DFT results

Task: estimate the r2SCAN meta-GGA result for Ta2ReOs (space group Fm-3m).
Answer: energy of formation -0.43 eV/atom